Simulation summary

Crystal, Symmetry, Case, Functional, Remark, Result
zincite (ZnO), -, "C substituting for O, N↑ − N↓ equivalent to 1 μB at q = +3 and 0 μB at q = +2, higher-lying local minimum at q = +3", DFT-HSE06, one charge is never the lowest (negative U), "generalized coordinate change ΔQ, charge states +3/+2 6.07 amu^½ Å; max. atomic displacement, +3/+2 0.37 Å"
4H-SiC, -, "N substituting for C complexed with O substituting for C, both defect sites at hexagonal (h) C positions, net magnetization 1 μB in charge state +2 and 0 μB in charge state +1, with charge state +1 in a metastable structure", DFT-HSE06, the pair isn't bound at some charges, "generalized coordinate change ΔQ, charge states +2/+1 2.35 amu^½ Å; max. atomic displacement, +2/+1 0.26 Å"
wurtzite AlN, -, "Si substituting for Al complexed with an Al vacancy, spin magnetic moments of 2 and 1 μB in charge states 0 and -1, respectively", HISS, -, "generalized coordinate change ΔQ, charge states 0/-1 1.24 amu^½ Å; max. atomic displacement, 0/-1 0.12 Å"
monoclinic Ga2O3, -, "As substituting for Ga, Ga site type: 4 × O at mean 1.84 Å, spin polarization 0 μB at q = +2 and 1 μB at q = +1", HISS, one charge is never the lowest (negative U), "generalized coordinate change ΔQ, charge states +2/+1 3.16 amu^½ Å; max. atomic displacement, +2/+1 0.35 Å"
quartz (SiO2), No. 154, "P substituting for Si complexed with an O self-interstitial, N↑ − N↓ equivalent to 1 μB at q = 0 and 0 μB at q = -1, higher-lying local minimum at q = 0", DFT-HSE06, -, "generalized coordinate change ΔQ, charge states 0/-1 3.77 amu^½ Å; max. atomic displacement, 0/-1 0.33 Å"
diamond cubic Si, No. 227, "substitutional Cd impurity, spin magnetic moments of 3 and 2 μB in charge states +1 and 0, respectively", DFT-r2SCAN, the spin is unsure; one charge would lose its carrier to a band, "generalized coordinate change ΔQ, charge states +1/0 0.58 amu^½ Å; max. atomic displacement, +1/0 0.04 Å"
zinc-blende GaAs, F-43m, "Ga on As's site, net spin 0 μB at charge 0 and 1 μB at charge -1", DFT-r2SCAN, the spin is unsure, "generalized coordinate change ΔQ, charge states 0/-1 1.82 amu^½ Å; max. atomic displacement, 0/-1 0.10 Å"
tetragonal TiSrO3, No. 140, "Tc substituting for Ti, spin magnetic moments of 1 and 2 μB in charge states +2 and +1, respectively", DFT-HSE06, depends on the cell's size; may include a distortion of the host itself, "generalized coordinate change ΔQ, charge states +2/+1 1.79 amu^½ Å; max. atomic displacement, +2/+1 0.10 Å"
wurtzite GaN, No. 186, "Al substituting for Ga complexed with Zn substituting for Ga, spin magnetic moments of 1 and 0 μB in charge states 0 and -1, respectively", DFT-HSE06, -, "generalized coordinate change ΔQ, charge states 0/-1 1.68 amu^½ Å; max. atomic displacement, 0/-1 0.15 Å"
ZnGaInO4, No. 10, "Al substituting for Zn complexed with Li substituting for Zn, cation-ordered cell, M = 1 μB at charge +1, M = 0 μB at charge 0", DD-r2SCAN, -, "generalized coordinate change ΔQ, charge states +1/0 4.33 amu^½ Å; max. atomic displacement, +1/0 0.34 Å"
HfSiO4, No. 141, "Ni substituting for Hf, spin magnetic moments of 3 and 2 μB in charge states -1 and -2, respectively", DD-r2SCAN, -, "generalized coordinate change ΔQ, charge states -1/-2 1.52 amu^½ Å; max. atomic displacement, -1/-2 0.10 Å"
near-interface H interstitial at HfO2 on GaAs(110), -, "0.2 Å into the GaAs from interface 2, the lower (110) face of GaAs against HfO2, bonded to 1 O at charge +1, bonded to 2 Hf at charge -1", DFT-HSE06, one site in one model; its depth differs with its charge; this method missed its lab check; includes rebonding, "offset ΔQ of the potential energy minima in the configuration coordinate diagram, +1/-1 11.5 amu^½ Å"
h-BN, No. 194, "Mg substituting for B, spin magnetic moments of 2 and 1 μB in charge states +1 and 0, respectively", DFT-HSE06, it has rearranged away from the named sites, "generalized coordinate change ΔQ, charge states +1/0 1.45 amu^½ Å; max. atomic displacement, +1/0 0.16 Å"
quartz-type GeO2, -, "Ge vacancy, N↑ − N↓ equivalent to 0 μB at q = -2 and 1 μB at q = -3, higher-lying local minimum at q = -2", DD-r2SCAN, one charge is never the lowest (negative U); an unsure charge correction, "generalized coordinate change ΔQ, charge states -2/-3 20.48 amu^½ Å; max. atomic displacement, -2/-3 1.69 Å"
alpha-Al2O3, -, "interstitial Fe atom, spin magnetic moments of 1 and 0 μB in charge states +3 and +2, respectively", DFT-r2SCAN, the spin is unsure; a lower electronic state was found, "generalized coordinate change ΔQ, charge states +3/+2 1.00 amu^½ Å; max. atomic displacement, +3/+2 0.07 Å"
MgO, No. 225, "Fe substituting for Mg, spin magnetic moments of 4 and 3 μB in charge states 0 and -1, respectively", HISS, -, "generalized coordinate change ΔQ, charge states 0/-1 1.20 amu^½ Å; max. atomic displacement, 0/-1 0.13 Å"
cubic Y2O3, -, "Zr substituting for Y, Y site type: 6 × O at mean 2.28 Å, spin polarization 1 μB at q = 0 and 0 μB at q = -1, metastable minimum used for q = 0", DFT-HSE06, -, "generalized coordinate change ΔQ, charge states 0/-1 3.21 amu^½ Å; max. atomic displacement, 0/-1 0.30 Å"
Y on Hf's site near the interface of amorphous HfO2 on amorphous InGaZn4O7, -, "0.7 Å into the amorphous HfO2 from interface 1, at a site bonded to 5 O", DFT-HSE06, one site in one model; a metastable level; involves a charge at which the stack's own anions bond to each other; this method missed its lab check; includes rebonding, "offset ΔQ of the potential energy minima in the configuration coordinate diagram, +1/0 9.4 amu^½ Å"
N_O centre near the interface of Al2O3-capped Al0.25Ga0.75N(0001), -, "Ga-face (0001) Al0.25Ga0.75N/a-Al2O3 interface 1, site 4.7 Å into the Al2O3, bonded to 3 Al", DFT-HSE06, one site in one model; a metastable level; includes a wider rearrangement of the stack; this method missed its lab check; includes rebonding, "offset ΔQ of the potential energy minima in the configuration coordinate diagram, +1/0 14.9 amu^½ Å"
O interstitial near the Al2O3–Ge(001) interface, -, "0.5 Å into the Ge from interface 2, the lower (001) face of Ge against Al2O3, bonded to 3 Ge at charge 0, bonded to 1 Al + 2 Ge at charge -2", DFT-HSE06, one site in one model; one charge is only metastable; includes a wider rearrangement of the stack; the defect moves or rebonds away from this site; not converged with the cell's size; its depth differs with its charge; this method missed its lab check; includes rebonding, "offset ΔQ of the potential energy minima in the configuration coordinate diagram, 0/-2 29.1 amu^½ Å"
HfO2, No. 29, "C substituting for O, O site type: 4 × Hf at mean 2.18 Å, spin polarization 0 μB at q = +4 and 1 μB at q = +3, metastable minimum used for q = +4", DFT-r2SCAN, it has rearranged away from the named sites, "generalized coordinate change ΔQ, charge states +4/+3 3.42 amu^½ Å; max. atomic displacement, +4/+3 0.20 Å"
monoclinic ZrO2, -, "As substituting for Zr, spin magnetic moments of 1 and 0 μB in charge states -2 and -3, respectively", HISS, one charge is never the lowest (negative U); the same atoms are lower as another defect, "generalized coordinate change ΔQ, charge states -2/-3 3.26 amu^½ Å; max. atomic displacement, -2/-3 0.24 Å"
beta-Si3N4, -, "Ti substituting for Si complexed with a N vacancy, N site type: 3 × Si at mean 1.73 Å, spin polarization 0 μB at q = +1 and 1 μB at q = 0", DFT-HSE06, -, "generalized coordinate change ΔQ, charge states +1/0 1.45 amu^½ Å; max. atomic displacement, +1/0 0.17 Å"
A-La2O3, -, "C substituting for O, N↑ − N↓ equivalent to 1 μB at q = +3 and 2 μB at q = +2, higher-lying local minimum at q = +2", HISS, one charge is never the lowest (negative U), "generalized coordinate change ΔQ, charge states +3/+2 4.67 amu^½ Å; max. atomic displacement, +3/+2 0.34 Å"